{"compound": "Si", "system": "tantalum at an interstitial site", "method": "r2SCAN", "remark": "this charge state isn't settled; may be far off, from a poor partition", "QTAIM charge of the Ta atom with the defect in the +1 charge state [e]": 0.82}
{"compound": "3C-SiC", "space_group": "No. 216", "system": "carbon-site tantalum", "method": "r2SCAN", "QTAIM charge of the Ta atom with the defect in the +3 charge state [e]": 1.13, "QTAIM charge of the Ta atom with the defect in the +2 charge state [e]": 0.47, "QTAIM charge of the Ta atom with the defect in the +1 charge state [e]": 0.09}
{"compound": "ferroelectric LiNbO3", "space_group": "No. 161", "system": "lithium-site tantalum", "method": "r2SCAN", "QTAIM charge of the Ta atom with the defect in the +4 charge state [e]": 3.03, "QTAIM charge of the Ta atom with the defect in the +2 charge state [e]": 2.68}
{"compound": "zinc-blende GaAs", "space_group": "F-43m", "system": "Ta on Ga's site", "method": "r2SCAN", "QTAIM charge of the Ta atom with the defect in the +2 charge state [e]": 1.57, "QTAIM charge of the Ta atom with the defect in the +1 charge state [e]": 1.45, "QTAIM charge of the Ta atom with the defect in the 0 charge state [e]": 1.29}
{"compound": "tetragonal ordered Ge0.25Si0.75", "space_group": "No. 115", "system": "silicon-site tantalum, an ordered alloy, on the 2g site with 2 Si + 2 Ge neighbours at a mean 2.38 Å", "method": "r2SCAN", "remark": "may be far off, from a poor partition", "QTAIM charge of the Ta atom with the defect in the +1 charge state [e]": 1.02, "QTAIM charge of the Ta atom with the defect in the 0 charge state [e]": 1.02, "QTAIM charge of the Ta atom with the defect in the -1 charge state [e]": 0.95}
{"compound": "Ge", "system": "substitutional tantalum impurity", "method": "r2SCAN", "remark": "this charge state isn't settled", "QTAIM charge of the Ta atom with the defect in the +1 charge state [e]": 1.23}
{"compound": "InSb", "system": "indium-site tantalum", "method": "r2SCAN+rVV10", "QTAIM charge of the Ta atom with the defect in the +2 charge state [e]": 1.19, "QTAIM charge of the Ta atom with the defect in the +1 charge state [e]": 1.12, "QTAIM charge of the Ta atom with the defect in the 0 charge state [e]": 1.02}